Q: What does r²SCAN give for rhombohedral SrThCl6 (No. 148) ([11-20], [0001] shear strain component = +2.25%)?
A: The mean distance to the nearest neighbour is 2.721 Å, the shortest distance from Cl to its first shell of neighbours is 2.694 Å and the longest distance from Cl to its first shell of neighbours is 2.924 Å.

Q: What does r²SCAN give for tetragonal Ti4AuIn3 (No. 123) (fixed Zr4AuIn3 cell)?
A: The mean distance to the nearest neighbour is 3.058 Å and the mean distance from the Ti site to its 12 nearest neighbours is 3.113 Å.

Q: What does PBEsol give for triclinic Sr4HfGe3O12 (No. 2) (fixed Ca4HfGe3O12 cell)?
A: The mean distance to the nearest neighbour is 1.993 Å and the mean distance from the Sr site to its 8 nearest neighbours is 2.608 Å.

Q: What does r²SCAN give for orthorhombic MgHgS2 (No. 59) (fixed MgCdS2 cell)?
A: The mean distance to the nearest neighbour is 2.601 Å and the mean distance from the Hg site to its 6 nearest neighbours is 2.729 Å.

Task: estimate the HSE06 result for α-CdP2 (+2.4% biaxial strain parallel to (001), zero out-of-plane strain).
Answer: mean distance to the nearest neighbour 2.333 Å, shortest distance from P to its first shell of neighbours 2.187 Å and longest distance from P to its first shell of neighbours 2.225 Å

Q: What does HSE06 give for monoclinic PbTiO3 (No. 12) (fixed PbHfO3 cell)?
A: The mean distance to the nearest neighbour is 1.980 Å and the mean distance from the Ti site to its 6 nearest neighbours is 2.036 Å.

Q: What does r²SCAN give for GaN (+3% biaxial strain parallel to (10-10), zero out-of-plane strain)?
A: The mean distance to the nearest neighbour is 1.972 Å, the shortest distance from Ga to its first shell of neighbours is 1.972 Å and the longest distance from Ga to its first shell of neighbours is 2.003 Å.

Task: estimate the r²SCAN result for monoclinic Y4Hf3ZrPb4 (No. 12) (fixed Y4Hf3ZrSb4 cell).
Answer: mean distance to the nearest neighbour 3.059 Å and mean distance from the Pb site to its 9 nearest neighbours 3.096 Å

Q: What does r²SCAN give for tetragonal In2Ga2AsSb3 (No. 115) (fixed In2Al2AsSb3 cell)?
A: The mean distance to the nearest neighbour is 2.674 Å and the mean distance from the Ga site to its 4 nearest neighbours is 2.676 Å.

Q: What does HSE06 give for cuprite Cu2O ([110], [001] shear strain component = +4.5%)?
A: The mean distance to the nearest neighbour is 1.853 Å, the shortest distance from Cu to its first shell of neighbours is 1.850 Å and the longest distance from Cu to its first shell of neighbours is 1.859 Å.

Task: estimate the r²SCAN result for MgLa2SiO6 (R-3) (on the lattice of MgY2SiO6).
Answer: mean distance to the nearest neighbour 1.931 Å and mean distance from the La site to its 3 nearest neighbours 2.512 Å

Q: What does r²SCAN give for InGa4As2Sb3 (R3m) (+1.5% uniaxial strain along [0001], other dimensions held)?
A: The mean distance to the nearest neighbour is 2.576 Å, the shortest distance from In to its first shell of neighbours is 2.640 Å and the longest distance from In to its first shell of neighbours is 2.867 Å.